Computed values

Sc3Zn2Ga (P4/mmm), (110) surface, 7.0 Å film / vdW-DF3-opt1 / calculated band-gap energy: 0.00 eV
Pd3Pt2NiGe3 (Pm), Ir substituting for Pt (4-fold site), 1 in 8 / r²SCAN+SOC (remark: doubtful: it includes the strain energy of another functional's geometry) / substitution energy E_sub: 0.55 eV
Si11C3 (Cm), neutral H interstitial, 42-atom cell / DFT-PBEsol / electronic density of states near the Fermi level (within about 0.4 eV): 0.182 states/eV per atom
(010) AsB₃PSb surface (Cm), 6.8 Å thick layer / HISS+SOC / calculated minimum direct band gap: 1.826 eV